According to r2SCAN, LuGd₇O₁₂ (space group No. 24) (300 K) has a phonon frequency at which cumulative κ_lat reaches 50% of the total of 46 cm^-1 and a phonon frequency at which cumulative κ_lat reaches 90% of the total of 105 cm^-1. According to HSE06+SOC, electron carriers in ordered AlSb₀.₂₅As₀.₇₅ (space group No. 215) has a S (600 K, doping 1e+18 cm⁻³) of -388 μV K⁻¹, a S (600 K, doping 1e+19 cm⁻³) of -201 μV K⁻¹ and a S (600 K, doping 1e+20 cm⁻³) of -70 μV K⁻¹. At the r2SCAN+SOC level, holes in SrMoO4 (space group Cmcm) shows a S (600 K, doping 1e+18 cm⁻³) of 822 μV K⁻¹, a S (600 K, doping 1e+19 cm⁻³) of 624 μV K⁻¹, a S (600 K, doping 1e+20 cm⁻³) of 426 μV K⁻¹ and a S (600 K, doping 1e+21 cm⁻³) of 236 μV K⁻¹. At the r2SCAN+rVV10 level, PtMnSe₄ (space group No. 12) (300 K) shows a force from third-order IFCs as % of that from second-order IFCs at classical thermal displacements of 17, a percent of heat-carrying phonon scattering due to four-phonon processes of 5 and a Wigner coherence term as a percentage of total κ_L of 0.00. According to HSE06+SOC, p-type conduction in CsBrO₃ (space group No. 160) has a maximum PF/τ at 300 K of 5.8 ×10¹⁰ W/(m K² s), a maximum PF/τ at 600 K of 16 ×10¹⁰ W/(m K² s) and a maximum PF/τ at 900 K of 23 ×10¹⁰ W/(m K² s). According to r2SCAN, ferroelectric orthorhombic HfO₂ has an average linear thermal expansion coefficient at 300 K of 6.9 ppm/K, an average linear thermal expansion coefficient between 300 and 1000 K of 8.1 ppm/K, a full-QHA average linear expansion coefficient α at 300 K of 7.2 ppm/K, a mode-averaged Grüneisen parameter ⟨γ⟩ at T = 300 K of 1.59, a thermal pressure coefficient at 300 K of 4.5 MPa/K and a ΔV_ZP/V_static of 0.62 % of volume. In experiments on HfO2 (monoclinic, P21/c), the linear thermal expansion coefficient is 6.4 10⁻⁶/K (ceramic, mean up to the upper temperature). At the r2SCAN level, MoCuO₄-III (600 K) shows a phonon frequency at which cumulative κ_lat reaches 50% of the total of 70 cm^-1 and a phonon frequency at which cumulative κ_lat reaches 90% of the total of 322 cm^-1. At the r2SCAN level, SnGaCa (space group No. 194) shows a transition temperature T_c calculated with μ* set to 0.10 of 0.00 K and a transition temperature T_c calculated with μ* set to 0.16 of 0.00 K. According to HSE06+SOC, electron carriers in RbSH (space group No. 11) has a S (600 K, doping 1e+18 cm⁻³) of -463 μV K⁻¹, a S (600 K, doping 1e+19 cm⁻³) of -268 μV K⁻¹ and a S (600 K, doping 1e+20 cm⁻³) of -104 μV K⁻¹. At the r2SCAN+rVV10 level, MnPSe3 (space group C2/m) (at 300 K) shows a phonon frequency at which cumulative κ_lat reaches 50% of the total of 36 cm^-1 and a phonon frequency at which cumulative κ_lat reaches 90% of the total of 75 cm^-1. At the r2SCAN and r2SCAN+rVV10 level, BaP₄Te₂ (space group No. 62) shows an optical dielectric constant of 9.86, an ionic dielectric constant of 4.86, a RI of 3.14, an optical birefringence of 0.540, a R (below E_g) of 0.267 and an electronic dipole polarizability of 34.1 Å³ per formula unit. According to HSE06+SOC, p-type conduction in BiCa₂Ba₂SbO (space group No. 107) has a S (300 K, doping 1e+18 cm⁻³) of 357 μV K⁻¹, a S (300 K, doping 1e+19 cm⁻³) of 176 μV K⁻¹ and a S (300 K, doping 1e+20 cm⁻³) of 46 μV K⁻¹.